## pyridine adsorbed on bare Si(111), with adatoms and rest atoms (2×2), molecular adsorbate, areal density 0.65 nm⁻²
HSE06-D3//r2SCAN+rVV10 results
remark: the same calculation in r2SCAN+rVV10 missed its lab check
E_ads (negative for stable adsorption): -1.66 eV

## Si on Hf's site near the interface of monoclinic HfO2(001) on amorphous SiO2, 1.3 Å into the monoclinic HfO2 from interface 1, at a site bonded to 7 O
hybrid DFT (HSE06) results
remark: one site in one model; shallow levels aren't counted
stable charge state (EF at VBM of monoclinic HfO2): 2 e
lowest-energy charge state with EF at the CBM of monoclinic HfO2: -2 e

## amorphous oxide of In and Ga in the atomic ratio 1:2, O atom (bonded to 1 In and 2 Ga; 2.85 Å from the defect) at an O vacancy (charge +2; the missing O was bonded to 3 Ga; nearest metals Ga at 1.8 Å, Ga at 2.1 Å, Ga at 2.8 Å, In at 3.1 Å and Ga at 3.5 Å)
DFT (r2SCAN) results
remark: such values missed their lab check; a learned potential made the glass
C_Q(¹⁷O): 5.18 MHz
EFG asymmetry parameter η: 0.72

## zircon-type ZrSiO4, complex formed by lanthanum on the zirconium site and interstitial hydrogen (La_{Zr}–H_{i}), charge +1, spin 1/2, about C1 symmetry, nucleus: La with 8 O at 2.29 to 2.58 Å, part of the defect, 2.58 Å from the atom with the most spin
PBEsol on HSE06 geometries results
remark: this charge is never the stable one; the isotropic part lacks core polarization
isotropic hyperfine constant a_iso of ¹³⁹La: -12.0 MHz
axial component T of the ¹³⁹La A-tensor (A∥ = a_iso + 2T): 21.9 MHz

## dissociation of adsorbed cyclo[CH2CH2CH2CH2CH2CH] into adsorbed cyclo[CH2CH2CH2CH2CHCH] and adsorbed H on the Mo/Si-terminated tetragonal MoSi2(110) slab
r2SCAN+rVV10//rev-vdW-DF2 results
remark: the same calculation in rev-vdW-DF2 missed its lab check; the barrier may be too low, as DFT didn't follow the whole path
activation energy from the adsorbed reactant: 0.74 eV

## Cl-covered Ge(001)-2×1, reaction P(SiH3)3(g) + Cl* → P(SiH3)2* + SiH3Cl(g) (exchange with a surface group; the two bonds swap partners) at a surface Ge atom, 2.56 nm² cell
transition-state theory on RPBE//r2SCAN+rVV10 results
remark: not checked against measurements
lg(r/s⁻¹) per free surface site, gas → TS, 1 Torr, 300 °C: -23.5
lg(r/s⁻¹) per free surface site, gas → TS, 1 Torr, 400 °C: -20.2
lg(r/s⁻¹) per free surface site, gas → TS, 1 Torr, 500 °C: -17.7

## the gas-phase protolysis Ti(CH3CH(CH3)O)4 + HCl → Ti(CH3CH(CH3)O)3Cl + CH3CH(CH3)OH
r2SCAN-D4//ωB97X-D3(BJ) results
remark: the same calculation in ωB97M-V missed its lab check on transition metals' reaction enthalpies
enthalpy change of the reaction at 298 K: -30.6 kJ mol⁻¹

## monoclinic HfO2, complex formed by silicon on the hafnium site and tantalum on the hafnium site (SiHf–TaHf), most favourable atomic arrangement for each defect charge
DD-r2SCAN results
remark: its two charges lie on unlike sites or axes; not checked against measurements
donor level (+1/0) above Ev: 5.16 eV
∂(ε(+1/0) − E_VBM)/∂P: 33 meV/GPa
shift per unit pressure of the (+1/0) trap depth measured from the conduction band edge, EC − ET: -25 meV/GPa